Simulation summary

| crystal | space group | case | functional | remark | ²⁹Si isotropic hyperfine coupling constant [MHz] | axial component b of the ²⁹Si hyperfine tensor (A∥ = a + 2b) [MHz] |
|---|---|---|---|---|---|---|
| 3C-SiC | F-43m | Zn on Si's site, 3C polytype, charge +1, spin 3/2, about Td symmetry, nucleus: Si with 4 C at 1.87 to 1.89 Å, 1.87 Å from the atom with the most spin, mean of 12 alike | PBEsol on HSE06 geometries | the isotropic part lacks core polarization | 4.46 | -0.49 |
| diamond cubic silicon | - | pair made of a substitutional arsenic atom and a substitutional sulfur atom, charge 0, spin 1/2, about Cs symmetry, nucleus: Si with 4 Si at 2.36 to 2.37 Å, 5.88 Å from the atom with the most spin, mean of 2 alike | DD-PBE0 on HSE06 geometries | the cell is far too small for this state; the isotropic part lacks core polarization | -19.5 | -0.46 |